AlH$_{2}$Cl adsorbed on the Ru (0001) facet; optB88-vdW//rev-vdW-DF2 (remark: the same calculation in rev-vdW-DF2 missed its lab check on binding energies); harmonic free energy of adsorption at 10 Pa (200 °C) -2.19 eV; harmonic free energy of adsorption at 10 Pa (300 °C) -1.94 eV; harmonic free energy of adsorption at 10 Pa (400 °C) -1.69 eV
MoOF$_{3}$ adsorbed on the Mo (110) facet; optB88-vdW//rev-vdW-DF2 (remark: the same calculation in rev-vdW-DF2 missed its lab check on binding energies); harmonic free energy of adsorption at 10 Pa (200 °C) -2.74 eV; harmonic free energy of adsorption at 10 Pa (300 °C) -2.43 eV; harmonic free energy of adsorption at 10 Pa (400 °C) -2.13 eV